| Formula | Space group | Case | measured | Method | Remark | Result |
|---|---|---|---|---|---|---|
| Mo4Cu | I4/m | on the lattice of Mo4Ag | - | DFT (PBEsol) | - | ρ0λ along c 7.591 10⁻¹⁶ Ω m² |
| KNaAu2Se2 | Amm2 | - | - | QSGW | - | computed minimum direct energy gap 3.819 eV |
| zinc-blende ZnO | - | -1.2% uniaxial strain along [001] | unstrained ZnO (zinc blende, F-43m): band gap 3.27 eV | PBEsol0 | - | computed minimum direct energy gap 3.043 eV; strain-induced change in total energy 0.311 meV per atom; uniaxial stress σ (positive in tension) -0.706 GPa |
| Zn3Y | Pm-3m | - | - | rev-vdW-DF2 | without LO-TO splitting | highest-frequency Γ mode without LO–TO splitting 185 1/cm |